reaction Co(iPr-amd)2(g) + Si2H6(g) → CoSi2(s) + 2 CH3CCH(g) + 4 CH3CN(g) + C2H4(g) + 8 H2(g), iPr-amd: N,N'-diisopropylacetamidinate | rev-vdW-DF2 (remark: this method missed its lab check, putting depositions too far uphill) | electronic reaction energy: 8.48 eV | reaction free energy with each gas at 1 bar (200 °C): -2.26 eV | reaction free energy with each gas at 1 bar (300 °C): -4.12 eV | reaction free energy with each gas at 1 bar (400 °C): -5.99 eV
reaction Ru(CH2CHCHCH2)(PhEt)(g) + 8 H2(g) → Ru(s) + 4 C2H4(g) + 4 CH4(g), PhEt: ethylbenzene | r2SCAN+rVV10//rev-vdW-DF2 (remark: this method missed its lab check, putting depositions too far uphill) | electronic reaction energy: -4.14 eV | reaction free energy with each gas at 1 bar (200 °C): -3.44 eV | reaction free energy with each gas at 1 bar (300 °C): -3.50 eV | reaction free energy with each gas at 1 bar (400 °C): -3.54 eV